Pt3Cu (P4/mmm), (110) surface, 3.9 Å film; r2SCAN; γ_surf 2.13 J/m²
(100) Al8Cu surface (I4/mmm, tetragonal), thickness t = 8.4 Å; HSE06 (remark: doubtful: it includes the strain energy of another functional's geometry); γ_surf 1.05 J/m²
(110) ZrCu2S3 surface (C2/m, monoclinic), thickness t = 10.9 Å; SevenNet-l3i5 (machine-learned potential); γ_surf 0.46 J/m²
(010) In5Cu2Sr surface (C2/m, monoclinic), thickness t = 7.8 Å; r²SCAN+SOC; γ_surf 0.81 J/m²
AgAl (Fd-3m), (001) surface, 10.0 Å film; HISS (remark: doubtful: it includes the strain energy of another functional's geometry); γ_surf 1.07 J/m²
(101) InAgBa4 surface (P4/mmm, tetragonal), thickness t = 15.9 Å; HSE06 (remark: doubtful: it includes the strain energy of another functional's geometry); γ_surf 0.47 J/m²
Ca2BiF (P4/nmm), (001) surface, 8.8 Å film; SCAN+rVV10 (remark: doubtful: it includes the strain energy of another functional's geometry); γ_surf 0.57 J/m²
(11-20) Ga4InAsSb4 surface (R3m, rhombohedral), thickness t = 6.5 Å; LDA (remark: doubtful: it includes the strain energy of another functional's geometry); γ_surf 0.63 J/m²